Calculated properties

compound, symmetry, case, functional, result
YSc2AlN4, R-3m, +0.8% biaxial strain in the (10-10) plane, PET-OMat-S (machine-learned potential), lowest optical phonon at the zone centre (negative if imaginary) 121.8 cm⁻¹
SrO₂, #63, -, HSE06 hybrid DFT, lowest optical phonon at the zone centre (negative if imaginary) 100.8 cm⁻¹
Sn₅C₂Ge₃, #160, at 4 GPa, r2SCAN meta-GGA, density of states within about 0.2 eV of the Fermi level 0.132 states/eV per atom
Ir₇In, #225, -, DFT (PBEsol), volume 14.6 Å³ per atom
CdY₂Ag, #123, (001) plane strained biaxially by -1.2%, r2SCAN meta-GGA, strain normal to the (001) plane 1.906 %
Nb3W2V, P4/mmm, -, DFT-LDA, volume 15.7 Å³ per atom
GaIn₃P₃Sb, #8, -, DFT (PBEsol), lowest optical phonon at the zone centre (negative if imaginary) 28.16 cm⁻¹
YTiF6, Fm-3m, -, r2SCAN+rVV10, volume 17.6 Å³ per atom